DFT results

gas-phase reaction SiH2(NHtBu)2 + HF → SiHF(NHtBu)2 + H2 | r2SCAN-D4//PBE0-D3(BJ) (remark: not checked against measurements; the barrier from the reactants' complex may be much higher) | apparent enthalpy barrier of the single step at 298 K, relative to infinitely separated reactants 86.4 kJ/mol
the gas-phase reaction Ru(cymene) + Si(OH)4 → RuH(OSi(OH)3)(cymene), second reactant: a molecular model of a silanol, in a model with no Si-H; surface modeled: silica; cymene: p-cymene | PBE0-D3(BJ)//ωB97X-D3(BJ) (ωB97X-V for some structures) (remark: not checked against measurements; another of the model's groups binds in the highest saddle, which may lie too low) | activation enthalpy at 298 K relative to the separated reactants on the triplet surface 10.6 kJ/mol
gas-phase reaction B(OEt)3 + H2O → B(OH)(OEt)2 + EtOH | r2SCAN-D4//PBE0-D3(BJ) (remark: not checked against measurements; the barrier from the reactants' complex may be much higher) | apparent enthalpy barrier of the single step at 298 K, relative to infinitely separated reactants 81.5 kJ/mol
gas-phase protolysis Ir(acac)(CO)2 + HCOOH → Ir(HCOO)(CO)2 + Hacac, Hacac: acetylacetone (enol), acac: acetylacetonate | PBE0-D3(BJ)//ωB97X-D3(BJ) (remark: the same calculation in ωB97M-V missed its lab check on activation energies; the saddle lies below the separated products; a lower saddle may exist) | 298 K activation enthalpy for the singlet channel measured from the separated-reactant asymptote 26.1 kJ/mol
gas-phase reaction Ag(OtBu) → Ag(OH) + Me2C=CH2 | PBE0-D3(BJ)//ωB97M-V (remark: not checked against measurements) | HTS − H_reactants at 298 K, single step 193.7 kJ/mol
the gas-phase reaction HF + Si(NH2)(OSiH3)3 → NH3 + SiF(OSiH3)3, second reactant: a molecular model of an amino group on oxide; surface modeled: silicon oxynitride | CCSD(T)//ωB97X-D3(BJ) (remark: not checked against measurements) | 298 K activation enthalpy for the singlet channel measured from the separated-reactant asymptote 18.4 kJ/mol
the gas-phase protolysis HfI4 + CH3OH → Hf(CH3O)I3 + HI | ωB97M-V//ωB97X-D3(BJ) (remark: this method missed its lab check on activation energies) | 298 K activation enthalpy for the singlet channel measured from the separated-reactant asymptote 0.0 kJ/mol
the gas-phase abstraction Ru(PhEt)(chd) + OH → Ru(cyclo[C(CHCH3)CHCHCHCHCH])(chd) + H2O, PhEt: ethylbenzene, chd: 1,3-cyclohexadiene | PBE0-D3(BJ)//ωB97X-D3(BJ) (remark: the same calculation in ωB97M-V missed its lab check on activation energies) | enthalpy of the doublet transition state relative to the separated reactants at 298 K -66.2 kJ/mol
silyl-transfer reaction Rh(CH2CHCH2)3 + Si2H6 → Rh(CH2CHCH2)2(SiH3) + SiH3CH2CHCH2 in the gas phase | PW6B95-D3(BJ)//ωB97X-D3(BJ) (remark: not checked against measurements) | 298 K activation enthalpy for the singlet channel measured from the separated-reactant asymptote 36.7 kJ/mol
silyl-transfer reaction AlH(CH3)2 + Si2Cl6 → Al(SiCl3)(CH3)2 + SiHCl3 in the gas phase | PW6B95-D3(BJ)//ωB97X-D3(BJ) (remark: not checked against measurements; a far lower saddle may exist) | 298 K activation enthalpy for the singlet channel measured from the separated-reactant asymptote 39.5 kJ/mol
the gas-phase reaction Zr(nBu)Cl3 → ZrHCl3 + C4H8, C4H8: 1-butene | r2SCAN-D4//PBE0-D3(BJ) (remark: not checked against measurements; the saddle lies below the separated products) | HTS − H_reactants at 298 K, single step 106.1 kJ/mol
gas-phase reaction AsCl3 + H2O → AsCl2(OH) + HCl | PBE0-D3(BJ) (remark: not checked against measurements; the barrier from the reactants' complex may be much higher) | apparent enthalpy barrier of the single step at 298 K, relative to infinitely separated reactants 55.0 kJ/mol | entropy of the transition state relative to the separated reactants at 298 K and 1 bar, single step -145 J/(mol K)
gas-phase reaction Al(Me-amd)3 + H2O → Al(OH)(Me-amd)2 + HMe-amd, Me-amd: N,N'-dimethylacetamidinato | ωB97M(2)//PBE0-D3(BJ) (remark: not checked against measurements; the saddle lies below the separated products; the reactants first form a complex; the barrier from the reactants' complex may be much higher) | apparent enthalpy barrier of the single step at 298 K, relative to infinitely separated reactants -25.2 kJ/mol
gas-phase reaction Sn(NMe2)4 + H2O → Sn(NMe2)3(OH) + HNMe2 | PBE0-D3(BJ) (remark: not checked against measurements; the reactants first form a complex; the barrier from the reactants' complex may be much higher) | apparent enthalpy barrier of the single step at 298 K, relative to infinitely separated reactants -9.9 kJ/mol | entropy of the transition state relative to the separated reactants at 298 K and 1 bar, single step -150 J/(mol K)
SiH4 + HCl → SiH3Cl + H2 (gas-phase protonolysis) | r2SCAN-D4//ωB97X-D3(BJ) (remark: the same calculation in ωB97M-V missed its lab check on activation energies) | 298 K activation enthalpy for the singlet channel measured from the separated-reactant asymptote 135.2 kJ/mol
the gas-phase oxidative addition Pt(CH3)2(cod) + SiH2Cl2 → PtH(SiHCl2)(CH3)2(cod), cod: 1,5-cyclooctadiene | PBE0-D3(BJ)//ωB97X-D3(BJ) (remark: the same calculation in ωB97M-V missed its lab check on activation energies) | 298 K activation enthalpy for the singlet channel measured from the separated-reactant asymptote 37.3 kJ/mol
gas-phase reaction ZnH(NEtMe) → ZnH2 + MeN=CHMe | PBE0-D3(BJ) (remark: not checked against measurements) | HTS − H_reactants at 298 K, single step 160.9 kJ/mol | ΔS‡ (298 K, 1 bar), one step 1 J/(mol K)
gas-phase oxidative-addition pathway from Ru(CO)4 + CH4 to RuH(CH3)(CO)4 | ωB97M-V//ωB97X-D3(BJ) (remark: this method missed its lab check on activation energies) | 298 K activation enthalpy for the singlet channel measured from the separated-reactant asymptote 48.3 kJ/mol
H2O oxidative addition to [Ru(dmbd)(CO)2] forming [RuH(dmbd)(OH)(CO)2] in the gas phase, dmbd: 2,3-dimethylbutadiene | PBE0-D3(BJ)//ωB97X-D3(BJ) (remark: the same calculation in ωB97M-V missed its lab check on activation energies; part of the path wasn't followed, so the barrier may be higher) | 298 K activation enthalpy for the singlet channel measured from the separated-reactant asymptote 96.8 kJ/mol
gas-phase oxidative-addition pathway from IrH(CO)3 + NH3 to IrH2(NH2)(CO)3 | PBE0-D3(BJ)//ωB97X-D3(BJ) (remark: the same calculation in ωB97M-V missed its lab check on activation energies) | 298 K activation enthalpy for the singlet channel measured from the separated-reactant asymptote 121.7 kJ/mol
gas-phase ligand-exchange reaction Rh(CH2CHCH2)3 + SiH2I2 → Rh(CH2CHCH2)2I + SiH2ICH2CHCH2 | ωB97M-V//ωB97X-D3(BJ) (remark: not checked against measurements) | 298 K activation enthalpy for the singlet channel measured from the separated-reactant asymptote 19.0 kJ/mol
the gas-phase reaction Sr(OEt)2 → Sr(OH)(OEt) + C2H4 | r2SCAN-D4//PBE0-D3(BJ) (remark: not checked against measurements) | HTS − H_reactants at 298 K, single step 245.0 kJ/mol
gas-phase reaction MoO2HCl → MoO2 + HCl | ωB97M(2)//PBE0-D3(BJ) (remark: not checked against measurements; the saddle lies below the separated products; the products need a change of spin) | HTS − H_reactants at 298 K, single step 271.8 kJ/mol
the gas-phase oxidative addition MoCl4 + CH3OH → MoH(CH3O)Cl4 | r2SCAN-D4//ωB97X-D3(BJ) (remark: the same calculation in ωB97M-V missed its lab check on activation energies) | 298 K activation enthalpy for the singlet channel measured from the separated-reactant asymptote 154.6 kJ/mol